* orthorhombic Sr2Pd5Ga5 (Pmmm, no. 47): DFT-r2SCAN plasma frequency 4.53 eV, rms Fermi velocity 5.90 ×10⁵ m/s, resistivity times mean free path 16.2 ×10⁻¹⁶ Ω m², lowest plasma frequency 3.93 eV, highest plasma frequency 5.22 eV, resistivity times mean free path along best axis 13.3 ×10⁻¹⁶ Ω m²
* hexagonal NbNi6Al (P-6m2, no. 187): DFT-r2SCAN colour CIELAB (L*) 83, colour CIELAB (a*) 1, colour CIELAB (b*) 2, colour CIELAB (C*) 2
* rhombohedral Rb3K5H8 (R-3m, no. 166): DFT-r2SCAN electron density of states mass 0.54 m_e, effective density of conduction states at 300 K 1e+19 per cm³, distance to the next conduction band 0.18 eV, hole mass 1.9 m_e, hole density of states mass 1.6 m_e, effective density of valence states at 300 K 5.1e+19 per cm³
* orthorhombic BiO2 (Pnna, no. 52): DFT-r2SCAN electron density of states mass 1.6 m_e, effective density of conduction states at 300 K 5.3e+19 per cm³, distance to the next conduction band 0.03 eV, hole mass 6.1 m_e, hole density of states mass 12 m_e, effective density of valence states at 300 K 1.1e+21 per cm³
* cubic Ba4CrTa3O12 (Im-3m, no. 229): r2SCAN+U states at the Fermi level 0.18 per eV per atom
* C10H7Br2NO2 (P-1): r2SCAN+rVV10 computed least direct gap 3.34 eV
* Fe4(C2O4)(PO4)2·2H2O (P21/c): r2SCAN+U+rVV10 computed band gap 2.2 eV
* monoclinic Y2Sc2C2N (C2/m, no. 12): DFT-r2SCAN net moment 0.1 μB/atom